Q: What does r2SCAN+rVV10 give for the band of the symmetric C-H stretch of CH3 bonded to O (3 modes per cell) at the reacting site after the step Si-H* + Hf(OMe)4 → Si-Hf(OMe)3* + MeOH on Si(100)-(2×1)-H phase with all dimers doubly occupied as H–Si–Si–H (in-plane cell area of 1.2 nm²) (remark: the product may have lower forms)?
A: The intensity-weighted average harmonic wavenumber is 2982 cm-1, the Morse-corrected vibrational frequency is 2848 cm-1 and the harmonic freq. (deuterated, H → D) is 2134 cm-1.

Q: What does DD-RSH-CAM give for an Ir dopant on a Sn site in zinc orthostannate (space group #91)?
A: The highest stable charge q is 2 e and the lowest thermodynamically stable charge state is -1 e.